Calculated properties

With r2SCAN+rVV10, we obtain for As1 La4 Se2 Si1 (P2/m, monoclinic) an average QTAIM atomic volume of La of 23.5 Å3, an average QTAIM atomic volume of Si of 35.8 Å3, an average QTAIM atomic volume of As of 35.1 Å3 and an average QTAIM atomic volume of Se of 34.5 Å3.

Calculations on Zr4PdAl (I422) with DFT (r2SCAN) yield a magnitude of e²qQ/h at the Pd site of 30.5 MHz, a Pd NQR frequency ν_NQR (highest line) of 9.16 MHz, a main component V_zz of the EFG tensor at Al of 1.52 ×10²¹ V/m², a η of the EFG at Al of 0.00, a magnitude of e²qQ/h at the Al site of 5.37 MHz and an Al NQR frequency ν_NQR (highest line) of 1.61 MHz.

Calculations on LaPt2Si (Cmcm) with DFT (r2SCAN) yield an orbital-resolved DOS at E_F for La 5d (eV⁻¹ per La atom) of 0.69, an orbital-resolved DOS at E_F for La 4f (eV⁻¹ per La atom) of 0.098, an orbital-resolved DOS at E_F for Pt 5d (eV⁻¹ per Pt atom) of 0.33 and an orbital-resolved DOS at E_F for Si 3p (eV⁻¹ per Si atom) of 0.43.

Calculations on K1 Na3 Pa2 Se6 (C2/m, monoclinic) with r2SCAN+rVV10 yield a main component V_zz of the EFG tensor at K of 1.37 ×10²¹ V/m², a η of the EFG at K of 0.93, a magnitude of e²qQ/h at the K site of 2.00 MHz and a K NQR frequency ν_NQR (highest line) of 1.14 MHz.

With r2SCAN with spin–orbit coupling, we obtain for Br8 Ce1 (C2/c, monoclinic) a SOC-corrected r2SCAN band gap of 0.43 eV.

Calculations on Al1 Ga2 Zn8 (C2/m, monoclinic) with DFT (r2SCAN) yield an ε″ (interband, 3 eV) of 15 and an ε″ (interband, 5 eV) of 2.1.

With r2SCAN shifted to the HSE06 gap, we obtain for Ca1 Hf1 O7 Ti2 (P-1, triclinic) a refractive index in the long-wavelength limit of 2.15, an electronic part of the relative permittivity (ε_el) of 4.63, a refractive index at a wavelength of 589 nm of 2.21, a Δn (long-wavelength limit) of 0.084, a 589 nm birefringence of 0.090 and an Abbe coefficient of 27.

Calculations on C3 Ti2 W2 (C2/m, monoclinic) with DFT (r2SCAN) yield a modulus of elasticity in shear of 166 GPa, a Young's modulus of 411 GPa, a Poisson's ratio of 0.24, a density of 10.5 g/cm3, a bulk modulus of 256 GPa and a universal anisotropy index A^U of 0.26.

Calculations on Ga2 Ge1 O5 (Cmcm, orthorhombic) with DFT (r2SCAN) yield a bulk elastic modulus of 208 GPa.

With DFT (r2SCAN), we obtain for Cu4 Pt3 Ti4 (Immm, orthorhombic) a DOS at E_F with SOC of 0.56 per eV per atom and a binding energy per atom relative to free atoms (SOC included) of 5.07 eV per atom.

With DFT (r2SCAN), we obtain for Ca2PbO4 (Pbam) an electron band mass of 0.41 mₑ.

With r2SCAN shifted to the HSE06 gap, we obtain for Ge1 Mg4 Sn1 (R-3m, rhombohedral) a refractive index for 589 nm light polarised normal to the c axis of 5.27 and a refractive index along the c axis at 589 nm of 4.95.